Computed values

r2SCAN run on IrO2, (100) film, about 9 Å thick, with Se for the outermost O finished: density of states N(E) averaged over approximately EF ± 0.2 eV = 0.594 states/eV per atom
HSE06 run on AsMgPt (F-43m), (110) facet, film thickness 10.7 Å finished: theoretical band gap Eg = 0.0 eV
LDA run on Rb2AgBiCl6 (I4/m) finished: mh* (harmonic average over directions) = 0.558 m₀
LDA run on Lu2ZrTiO7 (Imma) finished: theoretical band gap Eg = 2.4 eV
OFR2 run on Fe₄WZn (F-43m), V_Fe (q = 0), 24-atom supercell finished: density of states N(E) averaged over approximately EF ± 0.4 eV = 0.785 states/eV per atom, spin polarization around the Fermi energy = -4.78 %, net spin magnetic moment per cell = 25.37 μB, max. atomic spin moment ms = 2.071 μB
r2SCAN+D3(BJ)-ATM run on HfO₄Sn (P-42₁m), Ga_Sn, sublattice concentration 1/4 finished: max. atomic spin moment ms = 0.141 μB
PBEsol run on Mg₃RhSc₄ (P4/mmm), (110) facet, film thickness 9.2 Å finished: surface energy = 1.2 J/m^2
r2SCAN run on AlGeNi (F-43m), (110) facet, film thickness 9.9 Å (remark: doubtful) finished: density of states N(E) averaged over approximately EF ± 0.2 eV = 0.320 states/eV per atom
LDA run on BaMgS₂, (001) slab, ≈9-Å-thick layer with the outermost Ba substituted by Ca, indices in the ordered crystal's lattice basis finished: electron affinity (EA) = 3.3 eV
PBEsol run on monoclinic iron orthoniobate (P2/c), Nbᵢ (q = 0), 24-atom supercell (remark: doubtful: a label or description may not fit the structure that was computed) finished: net spin magnetic moment per cell = 15 μB
HSE03 run on Rb2ScInBr6 (R-3), neutral Rb vacancy, 30-atom cell finished: theoretical largest spacing between adjacent energy levels near the Fermi level = 2.292 eV, theoretical highest occupied to lowest unoccupied eigenvalue gap = 0.541 eV, net spin magnetic moment per cell = 1 μB, max. atomic spin moment ms = 0.362 μB
HSE06 run on ZrTaN3 (Pnma), (100) surface, 11.4 Å film finished: average nearest-neighbor distance = 2.073 Å, geometric slab thickness excluding atomic radii = 10.62 Å, smallest interatomic separation = 1.915 Å